Simulation summary

Crystal	Space group	Case	Method	Remark	Result
amorphous SiO2 with 4.1 OH per nm²	-	reaction O-H* + MoOCl4 → O-MoOCl3* + HCl at a full inhibitor layer of butylphosphonic acid (bound by BuPO3H2 + OH* → PC4H10O3* + H2O; 3.4 per nm²), less one molecule per cell,, 1.45 nm² cell, gas at 10 Pa	transition-state theory on r²SCAN+rVV10	not checked against measurements; one patch of a glass that a learned potential made; the slab has a lower form; with estimated vibrations	log10 of the prefactor of the reaction from the adsorbed state in s⁻¹ (400 °C) 13.2; log10 of the rate constant of the reaction from the adsorbed state in s⁻¹ (400 °C) -2.6
gas-phase reaction Hf(CH3O)(MeCp)2(CH3) + cyclo[NHSiH2NHSiH2] → Hf(cyclo[NSiH2NHSiH2])(MeCp)2(CH3) + CH3OH	-	second reactant: a molecular model of a silazane ring of two Si; surface modeled: silicon nitride	r²SCAN-D4//ωB97X-D3(BJ)	not checked against measurements; a structure keeps a stray imaginary mode	reaction enthalpy at 298 K 38.9 kJ/mol
single Cu adatom on Si(100)-(2×1), with one OH and one H on each dimer, and every OH on the same side of the row	-	unreacted on the surface	PBEsol	the same calculation in r2SCAN+rVV10 missed its lab check; an atom lies within the surface	binding energy against the free atom (positive if bound) 2.64 eV
H-covered GaN(0001)	-	reaction H* + H* → H2(g) (recombinative desorption) at two neighbouring top atoms (Ga-H and Ga-H), H on three top atoms in four, 1.05 nm² cell	transition-state theory on HSE06-D3(BJ)//r²SCAN+rVV10	r2SCAN+rVV10 missed its lab check on barriers	log10 of the rate constant of crossing the barrier in s⁻¹ (700 °C) 0.7; log10 of the rate constant of crossing the barrier in s⁻¹ (900 °C) 3.1; log10 of the rate constant of crossing the barrier in s⁻¹ (1100 °C) 4.8
Ca-doped wurtzite ZnO with Ca on 33.3% of cation sites	-	σ = 0, single SQS configuration, Zn<sub>32</sub>Ca<sub>16</sub>O<sub>48</sub>	PBEsol	the same calculation in HSE06 missed its lab check	calculated band gap (counting any defect levels) 1.6 eV
pristine NiAl(110)	-	F atom (bonded to Al of the surface; one of 2 alike) of reacted SF6 (split into F3S (on Ni) and 3 × F (on Al)), adsorbate coverage of 1.08 per nm²	r²SCAN+rVV10	other products may be lower	bond length F-Al (to the surface) 1.69 Å; height above the adsorbate-free surface's top heavy atom 1.8 Å
gas-phase ion-pair formation e⁻ + SiCl(NMe2)3 → SiCl(NMe2)2⁺ + NMe2⁻ + e⁻	-	-	r²SCAN-D4//ωB97X-D3(BJ)	not checked against measurements	thermochemical threshold energy at 0 K 9.30 eV
Mo((CH<sub>3</sub>)<sub>3</sub>CN)* → Mo* + (CH<sub>3</sub>)<sub>3</sub>CN* on Mo(110)	-	-	RPBE//rev-vdW-DF2	a bond is so stretched that an adsorbate may be little more than its pieces; a ligand is bound by another atom than usual; the saddle has no imaginary mode on a rigid slab; the barrier may be far too high, as the path may not begin at the reactant's lowest pose	activation barrier from the adsorbed reactant 0.61 eV
ordered Hf<sub>0.5</sub>Zr<sub>0.5</sub>O<sub>2</sub>	Pc	V<sub>O</sub>-F<sub>O</sub> pair, polar orthorhombic phase, Hf and Zr in alternate (001) planes, charge 0, spin 1/2, on the O site with 2 Hf and 1 Zr at a mean 2.11 Å and the O site with 2 Hf and 2 Zr at a mean 2.19 Å, about C1 symmetry, nucleus: Zr with 6 O at 2.07 to 2.25 Å, with the most spin	PBEsol on HSE06 geometries	hardly checked against measurements for such a metal; much of the isotropic part may be the PAW potential's error; the isotropic part is numerically unsure by about 3 MHz; the orbital term is left out, and may be large; the isotropic part lacks core polarization	isotropic ⁹¹Zr hyperfine coupling a 17.1 MHz
ZnTe	-	Ni<sub>Zn</sub> defect	G₀W₀@r²SCAN + r²SCAN+rVV10 relaxation energies	spin-orbit coupling matters here, and is left out; less sure for a partly filled d or f shell; a charge may not be stable; not converged with the cell's size; not checked against measurements	transition level above valence band (-1/-2) 2.56 eV
nitrogen-on-oxygen substitutional defect in amorphous indium-gallium-zinc oxide (In:Ga:Zn molar ratio of 10:1:1)	-	O site initially coordinated by four In (2.09, 2.15, 2.26, 2.42 Å), Fermi level at the CBM, chemical potentials from ½N<sub>2</sub> and ½O<sub>2</sub>	HISS	a learned potential made the glass; not checked against measurements, and a related check on crystals missed; one site in one model; includes a lasting rearrangement of the glass	formation energy (charge +1) 5.23 eV
gaseous Ti(NH2)⁺	-	triplet, cation of: amidotitanium	B2GP-PLYP-D3(BJ)//ωB97X-D3(BJ)	the singlet is spin-contaminated, so the true gap is probably about twice this	electronic energy of the singlet relative to the triplet 0.47 eV
Zr_i in amorphous WN	-	starting positions at the largest voids, after relaxation, mean over sites	PBEsol on r²SCAN geometries	the same calculation in r2SCAN missed its lab check; a learned potential made the glass; single hops understate the barrier to diffusion	barrier of the easiest single hop 1.59 eV; solution energy at the easiest hop's saddle (against bulk Zr) -1.22 eV
free-standing 1T-SnSe<sub>2</sub> monolayer with N at the Se site	-	-	HSE06	such sites, shapes and spins missed their lab check	net spin moment (charge 0) 1 μB; distance from the N atom to its nearest neighbour, Sn (charge 0) 2.22 Å; Bader charge of the N atom (charge 0) -1.09 e; net spin moment (charge -1) 0.0 μB; distance from the N atom to its nearest neighbour, Sn (charge -1) 2.11 Å; Bader charge of the N atom (charge -1) -1.46 e
wurtzite GaN with Lu on 8.33% of the cation sites	-	(0001) film at +3% biaxial strain, one quasi-random Ga44Lu4N48 cell, uniform polarization reversal through the layered hexagonal structure	LDA	not checked against measurements	switching barrier 368.6 meV per formula unit; energy of the reversed state relative to the start, with the dopants left in place 0.1 meV per formula unit; spontaneous polarization (half the charge switched along c) 118.9 μC/cm²
the reaction WOF4* + SiCl3* → WOF3* + SiCl3F* on Si-terminated tetragonal WSi2(112)	-	-	harmonic transition-state theory on RPBE//rev-vdW-DF2	further bonds break past the saddle	log10 of the forward rate constant in s⁻¹ (200 °C, per site at unit coverages) -1.8; log10 of the forward rate constant in s⁻¹ (300 °C, per site at unit coverages) 0.6; log10 of the forward rate constant in s⁻¹ (400 °C, per site at unit coverages) 2.3; log10 of the backward rate constant in s⁻¹ (300 °C, per site at unit coverages) -4.0